Compound & Space group & Method & Calculated bandgap energy [eV] & experiment \\
\hline
Cl6Cu2Ru & R-3 & HSE06 & 0.70 & - \\
HP-B3KO5 & C2/c & HSE06 & 7.66 & - \\
TlPb2AlF8 & P-1 & HSE06 & 5.33 & - \\
CaHfGeO5 & C2/c & HSE06 & 5.62 & - \\
CuS5SbSr2 & Cmc21 & HSE06 & 0.40 & - \\
AgMn(SeO4)2 & P-1 & HSE06 & 3.01 & - \\
C6H4LiNO3 & C2/c & r2SCAN+rVV10 & 3.02 & - \\
YRu2 & Fd-3m & r2SCAN & 0.00 & YRu2 (C14, P63/mmc): band gap 0 eV (a metal, no gap) \\
Bi2La6STe3 & C2/m & HSE06 & 0.00 & - \\
O6Ru2Yb & P-31m & HSE06 & 1.02 & - \\
Cl6KRbRu & P312 & HSE06 & 1.88 & - \\
Ba2Bi2O2S3 & C2/m & HSE06 & 2.22 & - \\
Al8V5 & Cm & r2SCAN & 0.00 & Al8V5 (I-43m): band gap 0 eV (metallic, no gap) \\
Ba3TlBr & P21/m & r2SCAN+rVV10 & 0.00 & - \\
HfGeTe & P4/nmm & HSE06 & 0.00 & - \\
O6OsScY & P-31c & HSE06 & 0.49 & - \\